Simulation summary

We ran hybrid DFT (HSE06) on Sn_In + H near the a-Al₂O₃/bixbyite-In₂O₃(001) interface (6.6 Å from interface 1, on the bixbyite In₂O₃ side) (remark: one site in one model; not checked against measurements) and found that its binding energy (positive if bound) relative to interstitial H 7.3 Å into the bixbyite In2O3 (Fermi level at the VBM of bixbyite In2O3) is -0.38 eV, its binding energy (positive if bound) relative to interstitial H 7.3 Å into the bixbyite In2O3 (Fermi level at mid-gap of bixbyite In2O3) is -0.38 eV and its binding energy (positive if bound) relative to interstitial H 7.3 Å into the bixbyite In2O3 (Fermi level at the CBM of bixbyite In2O3) is -0.38 eV.
When the reaction MoCl4* + H2 → MoHCl3* + HCl on wurtzite CoO(0001) with 5.7 bridging OH per nm² (a model of cobalt's native oxide), carrying the product of MoCl5 → MoCl4* + Cl* (1.40 nm² cell, gas at 10 Pa) is calculated with transition-state theory on r2SCAN+rVV10 (remark: not checked against measurements; a lower path may exist; a spin crossing wasn't calculated; other bonds change too; the precursor's own reaction is doubtful), the base-10 logarithm of the per-site net rate in s⁻¹ at 150 °C, assuming no competing reactions is -10.0, the base-10 logarithm of the per-site net rate in s⁻¹ at 250 °C, assuming no competing reactions is -7.1, the base-10 logarithm of the per-site net rate in s⁻¹ at 350 °C, assuming no competing reactions is -5.2 and the base-10 logarithm of the per-site net rate in s⁻¹ at 450 °C, assuming no competing reactions is -3.9.
We ran r2SCAN-D4/SMD//B3LYP-D4 on the aqueous cleavage of the Ge-O bond of Ge(OH)2F-OSiH3 (a cluster model of SiGe's oxide) by water (3 further explicit waters, in pure water, associative path) (remark: this method missed its lab check; in ωB97M-V/SMD it lies below a neighboring minimum, so is no barrier from that side) and found that its ΔG(separated reactants → TS2) at 25 °C (H transfer) is -10.9 kJ/mol and its relative Gibbs energy of the third transition state (hydrogen transfer, 25 °C, separated reactants = 0) is 1.2 kJ/mol.
We ran r2SCAN-D4//ωB97X-D3(BJ) on the gas-phase DEA pathway of Mg(O₂CH)₂ with Mg(O₂CH)⁻ as the ionic fragment and O₂CH as the neutral fragment (remark: not checked against measurements) and found that its thermochemical onset at 0 K is 4.39 eV.
When N occupying the oxygen site in amorphous 4:1:1 In-Ga-Zn oxide (avg. over sites) is calculated with DD-PBE0 (remark: a learned potential made the glass; not checked against measurements, and a related check on crystals missed; a single hole may be bound too weakly), the effective U parameter (correlation energy) is 0.10 eV.
We ran DD-PBE0 on HSE06 geometries on a Ruᵢ center in Si (silicon) (charge -1, spin 1/2, about D2d symmetry, nucleus: Ru with 10 Si at 2.44 to 2.73 Å, part of the defect and with the most spin) (remark: not checked against measurements) and found that its C_Q(¹⁰¹Ru) is -71.7 MHz.
We ran r2SCAN on HSE06 geometries on a Sb_N center in β-silicon nitride (space group P6₃/m, no. 176) (charge -1, spin 1/2, on the N site with 3 Si at a mean 1.74 Å, about Cs symmetry, nucleus: Si with 3 N at 1.76 to 1.83 Å and 1 Sb at 2.36 Å, with the most spin) (remark: this charge is never the stable one) and found that its N↑ − N↓ in the atom's Voronoi cell is 0.338 electrons.
We ran PBEsol + Landauer transport on the Ru-doped Σ9 (114)[11̄0] symmetric tilt grain boundary in bcc Mo (substitutional solute on the Mo site, 1.19 atoms nm⁻²) (remark: the same calculation in r2SCAN missed its lab check on pure metals' clean boundaries; may not be converged) and found that its change in specific resistance relative to the clean grain boundary is 0.029 fΩ m², its specific resistance is 0.869 fΩ m², its 1 − T̄ (T̄ = mean electron transmission probability) is 52.5 % and its area-normalised Landauer conductance, G/A is 0.6038 ×10¹⁵ S/m².
We ran r2SCAN-D4//ωB97X-D3(BJ) on gaseous TaCl3(NEtMe)⁻ (singlet, anion of: trichloro(ethylmethylamido)tantalum) (remark: a ground state's spin is unsure) and found that its ΔE_elec(triplet − singlet) is 0.08 eV.
When an O atom (bonded to 3 In; 3.37 Å from the defect) at an O vacancy (charge 0; the missing O was bonded to 4 In; nearest metals In at 2.0 Å, In at 2.0 Å, In at 2.5 Å, In at 3.0 Å and Zn at 3.4 Å) in non-crystalline In–Ga–Zn oxide with [In]:[Ga]:[Zn] = 10:1:1 is calculated with DFT (r2SCAN) (remark: not checked against measurements; a learned potential made the glass; it may ionize in a larger cell; with the core hole its sign may differ), the O 1s binding energy shift without final-state effects, relative to the O average in the defect-free film is -0.31 eV and the defect-induced initial-state shift in the O 1s binding energy of the same atom is 0.03 eV.
When atomic N adsorbed on Si-terminated ZrSi2(021) (axes c < a < b) is calculated with optB88-vdW//rev-vdW-DF2 (remark: the same calculation in rev-vdW-DF2 missed its lab check), the E_f (vs. NH₃(g), H₂(g)) is -0.49 eV.
We ran PBE0-D3(BJ)//ωB97X-D3(BJ) on the gas-phase dissociative ionization e⁻ + SiMe3(NEtMe) → SiMe2(NEtMe)⁺ + CH3 + 2 e⁻ (remark: not checked against measurements) and found that its thermochemical onset at 0 K is 9.12 eV.